Calculated properties

## AgCuHgGeTe<sub>4</sub> in I-4, No. 82, temperature: 300
HSE06 results
lattice contribution to the thermal conductivity at 300 K, maximum over all directions (Boltzmann transport, HSE06): 1.39 W/m·K
HSE06-BTE average κ<sub>lat</sub> at 300 K with no isotope scattering: 1.38 W/m·K
four-phonon scattering rate normalized to the total rate for heat-carrying phonons at 300 K (BTE at the HSE06 level): 20.9 %
Λ<sub>50</sub> at 300 K (phonon BTE, HSE06): 121.4 nm
phonon thermal conductivity along a at 300 K from the BTE with HSE06 force constants: 1.36 W/m·K
κ<sub>L</sub> along b at 300 K (BTE, HSE06): 1.36 W/m·K

## GeSi<sub>2</sub>O<sub>6</sub> in C2, No. 5, temperature: 300
HSE06 results
lattice contribution to the thermal conductivity at 300 K, maximum over all directions (Boltzmann transport, HSE06): 6.81 W/m·K
HSE06-BTE average κ<sub>lat</sub> at 300 K with no isotope scattering: 5.01 W/m·K
four-phonon scattering rate normalized to the total rate for heat-carrying phonons at 300 K (BTE at the HSE06 level): 34.1 %
Λ<sub>50</sub> at 300 K (phonon BTE, HSE06): 12.7 nm
phonon thermal conductivity along a at 300 K from the BTE with HSE06 force constants: 3.67 W/m·K
κ<sub>L</sub> along b at 300 K (BTE, HSE06): 4.47 W/m·K